Calculated properties

compound; symmetry; method; result
Li3Fe2(P2O7)2; P1; hybrid DFT (HSE06); "calculated least direct gap 3.19 eV; density 2.96 g/cm³; energy above competing phases 6 meV/atom"
Ir2Si3; Pnma; DFT (r2SCAN); volume 14.5 Å³ per atom
Au6MnZn; I4mm, no. 107; DFT (r2SCAN); "largest atomic moment 4.36 μB; magnetisation 0.00 T; size of the spin polarisation at Fermi level 0.00 %; lead of parallel spins over the best other order -23 meV per magnetic atom"
AlBiGe; Cc, no. 9; r2SCAN+rVV10; "density 5.95 g/cm³; energy above competing phases 80 meV/atom; cohesive energy 3.37 eV/atom; states at Fermi level 0.00 per eV per atom"